Calculated properties

compound, symmetry, system, functional, result
GeSi5, "Imm2, No. 44", external pressure of 6 GPa, GFN1-xTB (tight binding), min. optical phonon freq. at Γ (imag. as negative) 88.33 1/cm
TiPtPd2Si4, Pm, -3% uniaxial strain along [010], PET-OMAD-S (machine-learned potential), average volume per atom 14.8 Å³ per atom
W4PtSi7, "Amm2, No. 38", external pressure of 4 GPa, PET-MAD-S 1.6 (machine-learned potential), average volume per atom 13.5 Å³ per atom
ordered Sn0.125Ge0.125Si0.75, "P-42m, No. 111", -, DFT (r2SCAN), calculated smallest direct gap 0.310 eV